Crystal	Space group	System	experiment	Method	Remark	Result
monoclinic ordered Ge$_{0.25}$Si$_{0.75}$	Cc	+3% uniaxial strain parallel to [100]	-	GFN1-xTB (tight binding)	-	density of states within about 0.2 eV of the Fermi level 0.121 states/eV per atom; energy relative to the unstrained cell 5.708 meV/atom; uniaxial stress, positive in tension 2.771 GPa
orthorhombic Cs$_2$Pt$_3$Se$_4$ (cesium platinum selenide)	Fmmm	-	-	BEEF-vdW	-	highest zone-centre vibration of the computed cell 219.3 cm⁻¹
orthorhombic BaAgAl$_2$Si (barium silver aluminum silicide)	Imm2	-	-	SCAN	-	calculated band gap 0.0 eV
orthorhombic ordered Ga$_{0.75}$Al$_{0.25}$P$_{0.25}$Sb$_{0.75}$	Pmm2	-	-	PBEsol	-	bulk modulus 58 GPa
Li2BaP2	I4/mmm	-	-	PBEsol	-	bulk modulus 47 GPa
monoclinic ordered Mg$_{0.25}$Zn$_{0.25}$Cd$_{0.5}$S$_{0.5}$Se$_{0.5}$	Pm	-	-	HSE06	-	formation energy -1.0 eV per atom
tetragonal Sc$_4$In$_2$O (scandium indium oxide)	I4/mmm	-	-	AM05	doubtful: it includes the strain energy of another functional's geometry	formation energy -1.2 eV per atom
rhombohedral SnSc$_2$Se$_4$ (tin scandium selenide)	R$\bar{3}$m	-	-	r2SCAN+rVV10	-	density 4.957 g/cm³; mean distance to the nearest neighbour 2.739 Å; lattice constant a 3.952 Å; lattice constant c 38.96 Å; mean distance from the Sc site to its 6 nearest neighbours 2.745 Å
orthorhombic LaAuSe$_2$ (lanthanum gold selenide)	Pnnm	under biaxial strain of -4.5% in the (010) plane	-	PBEsol	-	volume 26 Å³ per atom
tetragonal BaIrRhB$_2$ (barium iridium rhodium boride)	I$\bar{4}$m2	-	-	PBEsol	-	density of states within about 0.2 eV of the Fermi level 0.242 states/eV per atom; shear modulus (Hill average) 60.70 GPa; Young's modulus (Hill average) 152.2 GPa; elastic constant C11 262.0 GPa; elastic constant C12 100.1 GPa; elastic constant C13 37.77 GPa
tetragonal MgPb$_2$S$_2$Se	I4/mmm	-	-	r2SCAN	without LO-TO splitting	highest zone-center phonon 283 cm⁻¹
tetragonal ordered In$_{0.2}$Ga$_{0.4}$Al$_{0.4}$Sb	I$\bar{4}$m2	-	-	PBEsol	doubtful: the gap is so narrow that the bands may be inverted	hole mass (harmonic mean over directions) 0.066 m_e
Hf3CB2	I4/mmm	-	-	SevenNet-l3i5 (machine-learned potential)	-	lowest optical phonon at the zone centre (negative if imaginary) 78.66 cm⁻¹
D022 NbAl3	I4/mmm	-	-	PET-OMAD-S (machine-learned potential)	-	volume 16 Å³ per atom
Zr2AgGa	P4/mmm	-	-	r2SCAN	-	resistivity from phonons at 300 K (in the basal plane) 27.46 μΩ cm; resistivity from phonons at 300 K (along c) 57.31 μΩ cm; electron-phonon coupling constant λ 0.700; electrons' mean free path at 300 K 4.200 nm
Cd5S2SeTe2	I-4m2	-	-	HLE17	doubtful	hole mass (harmonic mean over directions) 0.420 m_e
PtPd2Al	P4/mmm	-	-	r2SCAN	-	lowest optical phonon at the zone centre (negative if imaginary) 108.8 cm⁻¹
monoclinic OsInO$_4$ (osmium indium oxide)	P2$_1$/c	-	-	r2SCAN	doubtful: the cells may be in different spin or electronic states, so their differences needn't come from the stated change	volume 12 Å³ per atom
Ca2AgAl7	P-4m2	on the lattice of La2AgAl7	-	r2SCAN	-	mean distance to the nearest neighbour 2.741 Å; mean distance from the Ca site to its 16 nearest neighbours 3.432 Å
tetragonal aluminum phosphide	P4$_2$/mnm	ε$_{biax}$ = +3% in the (100) plane, all other strains zero	-	PBEsol	-	energy relative to the unstrained cell 21.50 meV/atom; mean in-plane stress, positive in tension 5.137 GPa
cubic HfRuTe (hafnium ruthenium telluride)	F$\bar{4}$3m	-	-	evGW0@r2SCAN	-	calculated smallest direct gap 0.550 eV
monoclinic ordered La$_2$Si$_{1.5}$Ge$_{0.5}$O$_7$	Pm	-	-	r2SCAN	-	formation energy -3.3 eV per atom
SrSi2-type barium disilicide	-	-	BaSi2 (orthorhombic BaSi2 type, Pnma): band gap 1.3 eV (300 K, indirect)	evGW0@r2SCAN	doubtful	calculated band gap 0.3 eV
CdZn2S2Se	C222	+1.5% biaxial strain in the (001) plane, other dimensions held	-	HISS	-	calculated smallest direct gap 2.254 eV; energy relative to the unstrained cell 4.678 meV/atom; mean in-plane stress, positive in tension 2.406 GPa
monoclinic ordered Mg$_{0.5}$Cd$_{0.5}$Se$_{0.5}$S$_{0.5}$	Pc	-	-	PBEsol	-	mean electronic relative permittivity 5.889; long-wavelength refractive index (mean over directions) 2.427
orthorhombic Cu$_2$GeS$_2$Se	Imm2	-	-	rev-vdW-DF2	-	calculated band gap 0.0 eV
monoclinic ordered TiS$_{0.5}$Se$_{0.5}$Te	Pm	-	-	r2SCAN+rVV10	-	lattice constant a 6.277 Å; lattice constant b 3.621 Å; lattice constant c 6.382 Å; density 5.288 g/cm³; mean distance to the nearest neighbour 2.552 Å; β of the conventional cell 90.10 °
trigonal ZrMoSe$_3$Te	P3m1	+1.5% [1$\bar{1}$00]/[0001] shear strain	-	PBEsol+DMFT	-	largest lasting moment of a d shell in the paramagnet 0.078 μB; largest instantaneous moment of a d shell 1.803 μB; mass enhancement of the quasiparticles 1.024
rhombohedral GaOF	R3m	at 6 gigapascals	-	rVV10	without LO-TO splitting	highest zone-center phonon 556 cm⁻¹
cubic Co-Ga compound Co$_7$Ga	Fm$\bar{3}$m	-	-	PET-OMat-S (machine-learned potential)	-	lowest optical phonon at the zone centre (negative if imaginary) 87.21 cm⁻¹
trigonal ordered Hf$_{0.5}$Ti$_{0.5}$SeTe	P3m1	under biaxial strain of -1% in the (0001) plane	-	LDA	-	volume 24 Å³ per atom
tetragonal Co$_2$TiSi$_2$ (cobalt titanium silicide)	I4/mmm	-	-	r2SCAN	-	density 5.868 g/cm³; mean distance to the nearest neighbour 2.321 Å; lattice constant a 3.627 Å; lattice constant c 9.549 Å; mean distance from the Ti site to its 16 nearest neighbours 2.903 Å